DFT results

hexagonal MoNb7Te16Ti2 [P-6m2, No. 187] | DFT-r2SCAN (remark: the magnetic order is undecided) | maximum local moment m_max: 0.92 μ_B | μ_0M_s: 0.04 T | absolute DOS spin polarization at EF: 6 % | lowest energy among non-FM spin configurations, referenced to FM: 0.0 meV per magnetic atom
monoclinic FMoNaO4P [C2/c, No. 15] | DFT-r2SCAN | formation energy from the elements: -2.4 eV/atom
orthorhombic CZr3 [Fddd, No. 70] | DFT-r2SCAN | formation energy from the elements: -0.4 eV/atom
triclinic Ga3N3OZn [P1, No. 1] | r²SCAN+rVV10 | G: 91 GPa | Young's modulus (Y): 234 GPa